Calculated properties

r²SCAN+rVV10 run on clean Si(001)-(2×1) surface with P as the topmost atomic layer, neutral Pb atom on Si's site, 2.36 nm² cell (remark: this method missed its lab check; includes a rearrangement of the surface) finished: segregation energy from the ninth to the third atomic layer (under a dimer row), negative if favourable = 0.46 eV